crystal & symmetry & system & observed & method & lattice constant a [Å] & lattice constant b [Å] & lattice constant c [Å] & density [g/cm³] & mean distance to the nearest neighbour [Å] & shortest distance from Te to its first shell of neighbours [Å] \\
\hline
Ge2Bi2Te5 & Cm & -2% uniaxial strain along [010] & unstrained Ge2Bi2Te5 (trigonal, P-3m1): density 7.17 g/cm³ (293 K, from X-ray cell) & PBEsol & 13.59 & 5.976 & 9.576 & 7.196 & 2.865 & 2.743 \\